Relaxed structures from a DFT study of interstitial Zn at the Ga core of the perfect 60° dislocation in GaAs (F-43m)

They can include metastable forms and reference structures, such as a clean host or a free molecule. Learned potentials proposed many of the starting structures, and made any amorphous part.

The defect in the dipole's cell (As288Ga288Zn), relaxed in r2SCAN:
577
Lattice="18.9511 -19.7375 -0.8986 22.6495 19.7375 0.508 0 0 16.0337" pbc="T T T"
As 24.813 -0.429 -0.215
As 23 -3.705 0.023
Ga 18.331 -2.882 0.002
Ga 25.305 -2.874 -0.002
Ga 23.177 -6.167 0.141
As 16.096 -3.757 0.087
Ga 30.788 -0.712 0.062
As 20.654 -16.856 0.205
Ga 23.034 -16.021 0.204
As 23.195 -13.554 0.234
As 25.609 -10.266 0.231
Ga 20.928 -9.45 0.222
As 20.871 -6.991 0.165
As 27.947 -6.897 0.202
Ga 16.264 -6.198 0.223
As 30.385 -3.345 0.199
Ga 16.141 -16.026 0.258
As 16.281 -13.576 0.322
Ga 25.559 -12.758 0.252
Ga 18.586 -12.737 0.262
As 18.624 -10.283 0.265
Ga 27.957 -9.426 0.271
Ga 30.312 -6.043 0.278
Ga 14.065 -9.487 0.383
As 14.009 -7.065 0.388
Ga 11.645 -3.021 0.415
As 11.137 -0.646 0.386
As 11.781 -10.3 0.508
Ga 32.981 -2.789 0.516
Ga 9.474 -6.372 0.619
As 7.162 -7.052 0.723
As 9.471 -3.99 0.743
As 40.445 -0.436 0.656
As 33.558 -0.314 0.683
Ga 36.002 0.462 0.654
As 36.476 2.881 0.826
Ga 5.175 -2.856 0.874
Ga 1.214 0.445 1.043
Ga 32.107 3.944 1.013
Ga 34.436 7.03 0.955
As 5.715 -0.44 1.071
Ga 8.141 0.332 1.067
As 8.826 2.746 1.138
As 32.122 6.337 1.055
As 29.885 3.064 1.166
Ga 27.554 7.078 1.248
Ga 29.812 10.278 1.163
Ga 11.358 3.453 1.268
As 11.315 6.007 1.252
Ga 13.651 6.925 1.33
As 13.658 9.45 1.277
As 27.52 9.497 1.26
Ga 25.334 13.589 1.339
Ga 25.426 3.753 1.433
As 18.402 6.152 1.412
As 25.304 6.197 1.364
Ga 20.707 6.982 1.409
As 20.669 9.444 1.378
Ga 16.004 10.269 1.35
Ga 22.972 10.284 1.353
As 23.029 12.74 1.379
As 16.072 12.758 1.352
Ga 18.432 13.555 1.394
As 25.508 16.041 1.416
As 14.441 -0.545 1.547
As 16.248 2.834 1.468
As 23.196 2.862 1.517
Ga 18.55 3.686 1.499
As 18.633 16.02 1.45
Ga 21.008 16.865 1.46
Ga 16.669 0.385 1.674
Ga 23.604 0.421 1.743
As 21.349 -0.441 1.759
As 28.135 -0.346 1.892
As 19.51 -3.718 2.03
Ga 21.783 -2.882 1.994
As 26.595 -3.655 2.062
Ga 14.93 -2.932 2.073
Ga 30.209 0.818 2.054
Ga 19.546 -16.019 2.217
Ga 22.044 -12.73 2.239
As 22.094 -10.266 2.228
Ga 24.424 -9.448 2.226
As 17.417 -7.016 2.228
As 24.386 -6.974 2.163
Ga 19.695 -6.172 2.161
Ga 26.712 -6.129 2.195
Ga 28.934 -2.75 2.154
As 17.208 -16.879 2.252
As 19.714 -13.562 2.259
Ga 15.179 -12.734 2.341
As 29.118 -10.31 2.296
Ga 17.481 -9.462 2.274
As 31.485 -6.881 2.326
As 15.197 -10.3 2.372
Ga 12.869 -6.269 2.41
As 12.748 -3.857 2.398
Ga 10.636 -9.528 2.535
Ga 33.869 -6.132 2.454
As 34.057 -3.647 2.541
As 10.612 -7.129 2.595
Ga 36.483 -2.866 2.569
As 36.987 -0.433 2.671
Ga 39.372 0.426 2.666
Ga 6.075 -6.209 2.752
Ga 8.462 -3.097 2.789
Ga 32.546 0.712 2.755
As 6.161 -3.778 2.852
Ga 35.456 3.778 2.854
As 35.536 6.202 2.937
As 2.281 -0.414 3.042
As 33.162 3.066 2.973
As 9.05 -0.729 3.093
Ga 4.658 0.438 3.074
As 5.211 2.866 3.105
Ga 7.658 3.624 3.137
Ga 30.986 7.105 3.084
As 30.962 9.507 3.142
Ga 28.748 3.891 3.175
As 7.762 6.117 3.162
As 28.708 6.301 3.23
Ga 10.14 6.895 3.235
As 12.666 2.706 3.311
Ga 12.489 10.316 3.264
Ga 26.392 10.306 3.281
As 26.427 12.741 3.327
Ga 13.145 0.234 3.429
As 26.573 2.926 3.448
Ga 14.986 3.637 3.428
As 14.877 6.124 3.358
As 21.877 6.161 3.42
Ga 17.205 6.965 3.402
Ga 24.153 7.013 3.371
As 17.18 9.443 3.364
As 24.11 9.461 3.351
Ga 19.509 10.263 3.382
As 19.576 12.729 3.397
Ga 21.905 13.566 3.393
Ga 24.44 16.891 3.436
As 19.757 2.858 3.531
Ga 22.03 3.704 3.507
As 22.104 16.024 3.455
As 17.891 -0.447 3.727
Ga 20.15 0.41 3.724
As 24.751 -0.441 3.82
Ga 26.944 0.512 3.821
As 23.009 -3.711 4.026
Ga 18.33 -2.881 4.013
Ga 25.316 -2.87 4.031
As 16.095 -3.756 4.097
As 20.652 -16.857 4.214
Ga 23.032 -16.022 4.212
As 23.193 -13.555 4.243
As 25.608 -10.27 4.241
Ga 20.927 -9.452 4.23
As 20.871 -6.993 4.173
As 27.956 -6.915 4.221
Ga 16.265 -6.196 4.232
Ga 23.177 -6.172 4.153
As 30.33 -3.428 4.216
Ga 16.126 -16.035 4.269
As 16.276 -13.582 4.33
Ga 25.557 -12.761 4.261
Ga 18.581 -12.74 4.27
As 18.623 -10.286 4.273
Ga 27.954 -9.434 4.284
Ga 30.295 -5.983 4.294
Ga 14.068 -9.483 4.392
As 14.01 -7.062 4.397
Ga 11.644 -3.022 4.423
As 11.138 -0.647 4.394
As 11.784 -10.294 4.516
Ga 32.871 -2.739 4.511
Ga 9.474 -6.374 4.627
As 7.162 -7.055 4.731
As 40.437 -0.435 4.664
As 33.517 -0.325 4.711
Ga 35.923 0.444 4.685
As 9.471 -3.991 4.751
As 36.463 2.865 4.836
Ga 5.176 -2.856 4.881
Ga 32.129 3.963 5.013
Ga 34.441 7.039 4.964
As 5.717 -0.44 5.078
Ga 8.142 0.332 5.075
Ga 1.209 0.445 5.051
As 8.826 2.745 5.147
As 32.129 6.352 5.063
As 29.888 3.124 5.167
Ga 29.813 10.275 5.17
Ga 11.358 3.452 5.276
As 11.315 6.005 5.261
Ga 13.651 6.923 5.339
Ga 27.557 7.071 5.254
As 13.659 9.446 5.289
As 27.521 9.491 5.267
Ga 25.335 13.589 5.347
Ga 25.429 3.754 5.444
As 18.402 6.151 5.421
As 25.304 6.196 5.374
Ga 20.707 6.982 5.418
As 20.669 9.444 5.387
Ga 16.005 10.268 5.36
Ga 22.972 10.284 5.362
As 23.03 12.74 5.387
As 16.071 12.756 5.365
Ga 18.431 13.555 5.404
As 25.509 16.04 5.424
As 16.247 2.834 5.477
As 23.198 2.862 5.53
Ga 18.549 3.685 5.509
As 18.639 16.02 5.468
Ga 21.01 16.865 5.472
As 14.441 -0.545 5.556
Ga 16.669 0.385 5.683
As 21.334 -0.444 5.781
As 28.251 -0.353 5.817
Ga 23.581 0.421 5.781
As 19.516 -3.718 6.038
Ga 21.792 -2.883 6.004
Ga 30.256 0.901 6.033
As 26.598 -3.652 6.084
Ga 14.928 -2.931 6.082
Ga 28.943 -2.767 6.149
Ga 19.543 -16.02 6.225
Ga 22.043 -12.731 6.248
As 22.094 -10.266 6.237
Ga 24.424 -9.449 6.235
As 17.418 -7.015 6.236
As 24.387 -6.974 6.174
Ga 19.696 -6.172 6.17
Ga 26.714 -6.131 6.202
As 17.205 -16.882 6.259
As 19.712 -13.562 6.267
Ga 15.181 -12.731 6.349
As 29.118 -10.314 6.306
Ga 17.483 -9.46 6.283
As 31.477 -6.885 6.321
As 15.199 -10.297 6.38
Ga 12.869 -6.268 6.419
As 12.747 -3.855 6.407
Ga 10.638 -9.525 6.544
Ga 33.855 -6.124 6.461
As 34.02 -3.639 6.512
As 10.613 -7.127 6.604
Ga 36.457 -2.863 6.571
As 36.977 -0.433 6.679
Ga 39.361 0.423 6.676
Ga 6.076 -6.21 6.759
Ga 8.463 -3.097 6.798
Ga 32.559 0.719 6.751
As 6.161 -3.778 6.86
Ga 35.459 3.785 6.861
As 35.539 6.207 6.945
As 2.284 -0.415 7.046
As 33.17 3.073 6.978
As 9.051 -0.729 7.101
Ga 4.661 0.438 7.08
As 5.211 2.866 7.112
Ga 7.658 3.623 7.145
Ga 30.993 7.111 7.093
Ga 28.751 3.905 7.191
As 7.762 6.115 7.171
As 28.713 6.312 7.243
Ga 10.14 6.894 7.245
As 30.964 9.512 7.151
As 12.665 2.706 7.319
Ga 12.487 10.321 7.271
Ga 26.393 10.304 7.288
As 26.428 12.74 7.335
Ga 13.144 0.235 7.438
As 26.588 2.916 7.449
Ga 14.985 3.636 7.437
As 14.877 6.122 7.367
As 21.877 6.162 7.429
Ga 17.204 6.964 7.411
Ga 24.153 7.014 7.38
As 17.181 9.44 7.372
As 24.11 9.461 7.36
Ga 19.51 10.262 7.39
As 19.578 12.727 7.404
Ga 21.906 13.565 7.4
Ga 24.444 16.89 7.444
As 19.757 2.858 7.541
Ga 22.031 3.705 7.517
As 22.111 16.022 7.463
As 17.884 -0.447 7.739
Ga 20.14 0.411 7.742
As 24.816 -0.43 7.813
Ga 27.04 0.501 7.779
As 23.015 -3.704 8.038
Ga 18.33 -2.881 8.019
As 16.095 -3.756 8.103
Ga 25.324 -2.867 8.054
As 20.654 -16.857 8.22
Ga 23.033 -16.022 8.22
As 25.608 -10.27 8.25
Ga 20.929 -9.449 8.24
As 20.874 -6.989 8.182
As 27.958 -6.914 8.23
Ga 16.265 -6.195 8.24
Ga 23.181 -6.167 8.164
As 30.334 -3.43 8.213
Ga 16.128 -16.034 8.276
As 16.278 -13.581 8.338
As 23.193 -13.555 8.251
Ga 25.557 -12.76 8.269
Ga 18.583 -12.739 8.279
As 18.625 -10.284 8.282
Ga 27.954 -9.432 8.291
Ga 30.301 -5.987 8.294
Ga 14.069 -9.482 8.4
As 14.01 -7.061 8.405
Ga 11.644 -3.021 8.432
As 11.137 -0.647 8.403
As 11.785 -10.292 8.524
Ga 32.872 -2.745 8.507
Ga 9.475 -6.372 8.636
As 7.162 -7.052 8.74
As 40.45 -0.438 8.662
As 33.497 -0.318 8.719
Ga 35.915 0.445 8.692
As 9.47 -3.99 8.76
As 36.465 2.867 8.843
Ga 5.177 -2.857 8.89
Ga 32.137 3.964 9.014
Ga 34.444 7.041 8.971
As 5.717 -0.44 9.086
Ga 8.142 0.331 9.083
Ga 1.216 0.444 9.054
As 32.131 6.353 9.072
As 8.825 2.745 9.155
As 29.904 3.1 9.169
Ga 29.813 10.279 9.178
Ga 11.357 3.453 9.285
As 11.315 6.005 9.27
Ga 13.65 6.924 9.347
Ga 27.558 7.076 9.264
As 13.658 9.444 9.294
As 27.521 9.495 9.278
Ga 25.437 3.75 9.444
As 18.401 6.152 9.43
As 25.307 6.194 9.378
Ga 20.707 6.983 9.427
As 20.669 9.444 9.395
Ga 16.003 10.267 9.365
Ga 22.972 10.284 9.371
As 23.031 12.74 9.396
As 16.07 12.754 9.364
Ga 18.429 13.553 9.408
Ga 25.335 13.588 9.356
As 25.511 16.04 9.433
As 16.247 2.836 9.486
As 23.205 2.861 9.535
Ga 18.549 3.687 9.518
As 18.636 16.017 9.461
Ga 21.009 16.863 9.474
As 14.438 -0.544 9.566
Ga 16.665 0.386 9.694
As 21.356 -0.438 9.779
As 28.262 -0.36 9.835
Ga 23.614 0.42 9.774
As 19.513 -3.715 10.043
Ga 21.788 -2.88 10.01
As 26.612 -3.644 10.102
Ga 14.93 -2.93 10.09
Ga 30.261 0.894 10.102
Ga 19.547 -16.018 10.232
As 22.095 -10.264 10.246
Ga 24.425 -9.445 10.244
As 17.419 -7.014 10.244
As 24.391 -6.969 10.183
Ga 19.696 -6.17 10.177
Ga 26.718 -6.122 10.212
Ga 28.977 -2.778 10.173
As 17.211 -16.88 10.265
As 19.714 -13.561 10.275
Ga 22.044 -12.729 10.256
As 29.118 -10.311 10.315
Ga 17.484 -9.459 10.291
As 31.479 -6.889 10.324
Ga 15.184 -12.728 10.356
As 15.2 -10.295 10.388
Ga 12.87 -6.267 10.427
As 12.748 -3.855 10.415
Ga 33.858 -6.129 10.459
As 34.037 -3.648 10.502
Ga 10.639 -9.523 10.552
As 10.613 -7.126 10.612
Ga 36.467 -2.871 10.57
As 37.013 -0.442 10.661
Ga 39.384 0.423 10.671
Ga 6.075 -6.21 10.769
Ga 8.463 -3.097 10.807
Ga 32.584 0.728 10.776
As 6.161 -3.778 10.87
Ga 35.469 3.79 10.867
As 33.179 3.084 10.986
As 35.542 6.211 10.954
As 9.05 -0.729 11.11
As 2.284 -0.414 11.054
Ga 4.66 0.438 11.088
As 5.211 2.866 11.12
Ga 30.994 7.114 11.099
Ga 7.658 3.624 11.153
Ga 28.761 3.898 11.19
As 7.762 6.116 11.179
As 28.718 6.307 11.249
As 30.964 9.515 11.16
As 12.665 2.707 11.328
Ga 10.14 6.897 11.253
Ga 12.487 10.323 11.274
Ga 26.393 10.306 11.298
As 26.427 12.741 11.344
Ga 13.142 0.235 11.448
Ga 14.984 3.638 11.446
As 14.876 6.125 11.376
As 21.878 6.161 11.436
Ga 17.204 6.966 11.42
Ga 24.155 7.011 11.385
As 17.179 9.443 11.38
As 24.11 9.46 11.367
Ga 19.508 10.263 11.398
As 19.576 12.729 11.411
Ga 21.904 13.566 11.409
As 19.76 2.858 11.546
As 26.59 2.926 11.453
Ga 22.034 3.705 11.521
As 22.107 16.023 11.469
Ga 24.442 16.891 11.452
As 17.892 -0.445 11.743
Ga 20.152 0.411 11.741
As 24.815 -0.435 11.816
Ga 27.028 0.519 11.787
As 23.007 -3.703 12.039
Ga 18.332 -2.879 12.027
As 16.097 -3.754 12.112
Ga 25.319 -2.88 12.075
As 20.655 -16.856 12.228
Ga 23.035 -16.021 12.228
Ga 20.928 -9.449 12.247
As 20.871 -6.99 12.189
As 27.963 -6.9 12.24
Ga 16.267 -6.194 12.248
Ga 23.177 -6.165 12.171
As 30.35 -3.421 12.241
Ga 16.136 -16.031 12.283
As 16.28 -13.579 12.346
As 23.195 -13.554 12.259
Ga 25.559 -12.757 12.277
Ga 18.585 -12.738 12.287
As 18.624 -10.284 12.29
As 25.611 -10.266 12.258
Ga 27.955 -9.418 12.298
Ga 30.306 -5.952 12.282
Ga 14.072 -9.479 12.408
As 14.012 -7.058 12.414
Ga 11.644 -3.022 12.441
As 11.136 -0.647 12.413
As 11.788 -10.286 12.534
Ga 32.853 -2.784 12.479
Ga 9.474 -6.373 12.644
As 7.162 -7.053 12.749
As 33.605 -0.373 12.663
As 40.449 -0.436 12.672
Ga 35.987 0.44 12.674
As 9.471 -3.991 12.769
As 36.475 2.868 12.847
Ga 5.175 -2.856 12.899
Ga 32.152 3.99 13.012
Ga 34.45 7.048 12.98
As 5.716 -0.44 13.096
Ga 8.141 0.332 13.092
Ga 1.217 0.445 13.064
As 32.135 6.373 13.083
As 8.825 2.746 13.164
As 29.915 3.156 13.201
Ga 29.813 10.277 13.188
Ga 11.357 3.454 13.293
As 11.315 6.007 13.278
Ga 27.557 7.071 13.271
As 13.657 9.451 13.302
As 27.521 9.492 13.285
As 18.402 6.153 13.438
As 25.306 6.194 13.386
Ga 13.65 6.927 13.356
Ga 20.707 6.983 13.434
As 20.668 9.445 13.403
Ga 16.003 10.271 13.374
Ga 22.972 10.283 13.378
As 23.029 12.74 13.404
As 16.069 12.759 13.373
Ga 18.429 13.554 13.417
Ga 25.334 13.59 13.364
As 25.508 16.041 13.442
As 16.248 2.835 13.493
As 23.204 2.861 13.54
Ga 18.55 3.686 13.524
Ga 25.436 3.751 13.452
As 18.637 16.018 13.469
Ga 21.01 16.865 13.483
As 14.441 -0.544 13.573
Ga 16.669 0.385 13.699
As 21.355 -0.44 13.785
As 28.249 -0.343 13.813
Ga 23.612 0.421 13.773
Ga 30.292 0.88 13.891
Ga 21.789 -2.882 14.016
As 19.513 -3.716 14.053
As 26.602 -3.631 14.1
Ga 14.93 -2.93 14.098
Zn 28.914 -2.749 14.101
Ga 19.549 -16.018 14.241
Ga 24.421 -9.447 14.25
As 24.385 -6.977 14.189
Ga 19.696 -6.171 14.186
Ga 26.696 -6.093 14.202
As 17.213 -16.878 14.274
As 19.714 -13.562 14.284
Ga 22.044 -12.731 14.264
As 22.093 -10.267 14.254
As 29.119 -10.307 14.32
Ga 17.483 -9.461 14.3
As 17.418 -7.015 14.253
As 31.485 -6.871 14.318
Ga 15.182 -12.732 14.365
As 15.198 -10.298 14.397
Ga 12.87 -6.268 14.436
As 12.748 -3.855 14.424
Ga 33.867 -6.125 14.475
As 34.036 -3.64 14.5
Ga 10.638 -9.525 14.562
As 10.613 -7.127 14.621
Ga 36.471 -2.871 14.579
Ga 32.707 0.728 14.636
As 37.017 -0.442 14.677
Ga 39.391 0.425 14.687
Ga 6.075 -6.209 14.777
Ga 8.462 -3.097 14.815
As 6.16 -3.778 14.878
Ga 35.469 3.782 14.871
As 33.163 3.09 14.993
As 35.538 6.205 14.962
As 9.05 -0.729 15.119
As 2.281 -0.413 15.065
Ga 4.659 0.439 15.098
As 5.211 2.867 15.129
Ga 30.987 7.112 15.115
Ga 7.658 3.625 15.162
Ga 28.746 3.898 15.239
As 7.763 6.118 15.187
As 30.963 9.513 15.17
As 12.666 2.707 15.336
As 28.71 6.308 15.262
Ga 10.141 6.898 15.261
Ga 12.488 10.326 15.286
Ga 26.392 10.305 15.304
As 14.877 6.125 15.384
As 21.877 6.161 15.444
Ga 17.205 6.966 15.427
Ga 24.154 7.011 15.395
As 17.18 9.444 15.388
As 24.11 9.46 15.376
Ga 19.509 10.263 15.407
As 19.575 12.729 15.42
As 26.426 12.741 15.351
Ga 21.904 13.566 15.417
Ga 13.144 0.235 15.455
As 26.576 2.927 15.471
Ga 14.986 3.637 15.454
Ga 22.032 3.704 15.527
As 22.105 16.024 15.479
Ga 24.44 16.891 15.461
As 19.759 2.858 15.554
Ga 20.149 0.409 15.746
As 17.89 -0.447 15.751
Ga 27.034 0.515 15.778
